Ba5YC6 in C2/m
functional: SCAN+rVV10
density of states within about 0.4 eV of the Fermi level: 1.099 states/eV per atom

GaAl2As3 in P3m1, ε_biax = +1.2% in the (0001) plane
functional: PBEsol
hole mass (harmonic mean over directions): 0.174 m_e
energy relative to the unstrained cell: 3.124 meV/atom
mean in-plane stress, positive in tension: 1.827 GPa

ZrIr8 in I4/mmm
functional: PBEsol
density of states within about 0.2 eV of the Fermi level: 1.096 states/eV per atom

Fe5SbAs3 in Imm2, under +4.5% shear between [001] and [100]
functional: PBEsol
magnetic moment: 0.76 μB/atom

CaMg2Hg3O6 in C2/m
functional: PBEsol
lattice constant a: 5.744 Å
lattice constant b: 9.961 Å
lattice constant c: 6.331 Å
density: 7.550 g/cm³
mean distance to the nearest neighbour: 2.023 Å
β of the conventional cell: 107.3 °

Ag2SiS3 in P21/c
functional: r²SCAN
electron effective mass: 0.27 m_e

TaRh2Al in P4/mmm, uniaxial [110] strain of -2%
functional: BEEF-vdW
calculated band gap: 0.00 eV

Cd2Hg4S3Se3 in P3m1
functional: HSE12s
calculated smallest direct gap: 0.520 eV